Computed values

At the PBE level, orthorhombic Sr₄PdPb (Pmn2₁) (uniaxially strained by -3.6% along [010]) shows a longest distance from Pb to its first shell of neighbours of 3.897 Å and a mean transverse strain of 1.109 %.

According to PBE, orthorhombic PbZrO₃ (Amm2) has a longest distance from Pb to its first shell of neighbours of 2.673 Å.

According to rev-vdW-DF2, monoclinic PbSnSSe (Pm) (under biaxial strain of -1% in the (001) plane) has a longest distance from Pb to its first shell of neighbours of 3.634 Å and a strain normal to the (001) plane of 0.385 %.

At the PBEsol level, BaPbTi2O6 (Pmm2) (-0.8% biaxial strain in the (010) plane) shows a longest distance from Pb to its first shell of neighbours of 2.793 Å and a strain normal to the (010) plane of 0.550 %.